Simulation summary

Within HSE06, Mg3Zn2S3Se2 (R3m) is found to have a calculated lowest direct bandgap of 3.121 eV and a directional harmonic mean hole mass ⟨1/m_h*⟩⁻¹ of 0.472 m₀.